formula  case  functional  remark  Franck–Condon (vertical) transition level from charge +1 to +2, above E$_{v}$ of a-InGa$_{3}$Zn$_{2}$O$_{8}$ [eV]  lattice relaxation energy following the vertical +1 → +2 transition [eV]  ΔQ (+2/+1) [amu^½ Å]
vacant O site near the boundary between non-crystalline HfO$_{2}$ and non-crystalline InGa$_{3}$Zn$_{2}$O$_{8}$  4.1 Å deep in the a-InGa$_{3}$Zn$_{2}$O$_{8}$ layer measured from interface 1, bonded to 1 Ga and 2 In  hybrid DFT (HSE06)  one site in one model; one charge is only metastable; the glass itself may hold the carrier; a nearby site is lower; a lower structure may be missing; this method missed its lab check; includes rebonding  1.98  1.21  5.3